Computed values

compound	space group	theory	maximum local moment m_max [μB]	volume magnetization μ0M [T]	energy advantage of parallel spin alignment over the best alternative arrangement [meV per magnetic atom]
MnCrO3(OH)	Pc	r²SCAN+U	2.59	0.00	-7